Calculated properties

| Crystal | System | Functional | Remark | Result |
|---|---|---|---|---|
| OH-terminated amorphous SiO₂ (4.1 OH nm⁻²) | etch step (*O)SiF3 + H2S(g) → *OH + SiF3(SH)(g) (H2S breaking the last Si-O back bond; once the site has reacted with 2 HF), initial d(Si-F) = 1.56, 1.57, 1.57 Å and d(Si-O) = 1.60 Å at the reacting Si, 1.60 Å bond broken, cell area 1.45 nm² | transition-state theory on HSE06-D3(BJ)//r²SCAN+rVV10 with a ωB97M-V cluster correction | r2SCAN+rVV10 missed its lab check on barriers; one patch of a glass that a learned potential made; one site of one small amorphous model; the surface is metastable, as it has a lower form | log₁₀[r(1 Torr, 25 °C)/s⁻¹] for reaction from the gas phase (r per free site) -19.7; log₁₀[r(1 Torr, 250 °C)/s⁻¹] for reaction from the gas phase (r per free site) -10.5; log₁₀[r(1 Torr, 600 °C)/s⁻¹] for reaction from the gas phase (r per free site) -5.4; log10 of the rate constant in s⁻¹ for passage from the adsorbed state through the TS at 25 °C -16.4; log10 of the rate constant in s⁻¹ for passage from the adsorbed state through the TS at 250 °C -4.5; log10 of the rate constant in s⁻¹ for passage from the adsorbed state through the TS at 600 °C 1.8 |
| Si₀.₅Ge₀.₅(100) (2×1) reconstruction with one H on each atom of the dimers | etch step H2O2(g) → H2O (near the surface, with no covalent bond to it) + O (on its neighbour Si and a further Si), with the surface's Si-Si parted (the first reaction of H2O2 near the Ge-Si back bond of (*Si)2(*SiH)GeH), at a site where one Si atom starts bonded to Si at 2.35, Ge at 2.38, Ge at 2.40, Ge at 2.41 Å, 1.22 nm² cell | transition-state theory on r²SCAN+rVV10 | this method missed its lab check on barriers; another bond may react more easily; one random arrangement of the alloy | log10 of the rate of passing over the activation barrier in s⁻¹ per available site, gas reactant at 1 Torr, 25 °C -2.6; log10 of the rate of passing over the activation barrier in s⁻¹ per available site, gas reactant at 1 Torr, 250 °C -0.5; log10 of the rate of passing over the activation barrier in s⁻¹ per available site, gas reactant at 1 Torr, 600 °C 0.9; lg(k/s⁻¹) at 25 °C, reactant already adsorbed 2.6; lg(k/s⁻¹) at 250 °C, reactant already adsorbed 6.6; lg(k/s⁻¹) at 600 °C, reactant already adsorbed 8.7 |
| (100) silicon with a 2×1 dimer reconstruction and every dimer atom singly F-terminated | etch step (*Si)2SiF2 + HCl(g) → (*Si)SiClF2 + *SiH (HCl breaking the Si-Si back bond; once the site has reacted with 1 F2), supercell cross-section 1.18 nm² | transition-state theory on HSE06-D3(BJ)//r²SCAN+rVV10 | r2SCAN+rVV10 missed its lab check on barriers | log₁₀[r(1 Torr, 25 °C)/s⁻¹] for reaction from the gas phase (r per free site) -23.9; log₁₀[r(1 Torr, 250 °C)/s⁻¹] for reaction from the gas phase (r per free site) -12.4; log₁₀[r(1 Torr, 600 °C)/s⁻¹] for reaction from the gas phase (r per free site) -6.1; log10 of the rate constant in s⁻¹ for passage from the adsorbed state through the TS at 25 °C -17.5; log10 of the rate constant in s⁻¹ for passage from the adsorbed state through the TS at 250 °C -4.9 |
| bare Ge(100)-p(2×2) buckled-dimer surface | etch step CCl4(g) → CCl3 (on 1 Ge) + Cl (on 1 Ge) (CCl4 breaking its C-Cl bond), 1.28 nm^2 surface supercell | transition-state theory on r²SCAN+rVV10 | not checked against measurements | log10 of the rate of passing over the activation barrier in s⁻¹ per available site, gas reactant at 1 Torr, 600 °C 4.0; lg(k/s⁻¹) at 25 °C, reactant already adsorbed 10.3; lg(k/s⁻¹) at 250 °C, reactant already adsorbed 11.4; lg(k/s⁻¹) at 600 °C, reactant already adsorbed 12.0 |
| β-Si3N4(0001) with 6.0 NH2 and 6.0 NH per nm² | etch step (*N)SiF3 + HCOOH(g) → *NH + SiF3(OCHO)(g) (HCOOH breaking the last Si-N back bond; once the site has reacted with 2 HF), 1.50 nm² cell | transition-state theory on ωB97M-V//r²SCAN+rVV10 | r2SCAN+rVV10 missed its lab check on barriers | log10 of the rate of passing over the activation barrier in s⁻¹ per available site, gas reactant at 1 Torr, 25 °C -3.9; log10 of the rate of passing over the activation barrier in s⁻¹ per available site, gas reactant at 1 Torr, 250 °C -2.2; log10 of the rate of passing over the activation barrier in s⁻¹ per available site, gas reactant at 1 Torr, 600 °C -1.2; lg(k/s⁻¹) at 25 °C, reactant already adsorbed -3.4; lg(k/s⁻¹) at 250 °C, reactant already adsorbed 2.8; lg(k/s⁻¹) at 600 °C, reactant already adsorbed 6.1 |